DFT results

## Ni6Al7In2 (R3)
DFT (PBEsol) results
remark: doubtful: it includes the strain energy of another functional's geometry
alloy formation enthalpy from the P-3m1 parent compounds Ni2In3 and Ni2Al3: 19.36 meV atom⁻¹